First-principles data

We ran r²SCAN on tetragonal CsV$_2$OS$_2$ (space group P4/mmm, #123) and found that its unsigned quadrupole coupling constant (QCC) of V is 8.59 MHz, its V NQR frequency ν$_{NQR}$ (highest line) is 1.83 MHz, its S-site V$_{zz}$ is -1.30 ×10²¹ V/m², its S-site field-gradient asymmetry parameter is 0.00, its unsigned quadrupole coupling constant (QCC) of S is 2.18 MHz and its S NQR frequency ν$_{NQR}$ (highest line) is 1.09 MHz.